Formula; Space group; System; Theory; Result
Cu6Al; R-3m; (11-20) surface, 6.5 Å film; HISS; theoretical energy band gap 0.00 eV
orthorhombic Cu2SiSe3; Imm2; -; HSE06; near-Fermi-level density of states (DOS, window half-width ≈ 0.4 eV) 0.024 states/eV per atom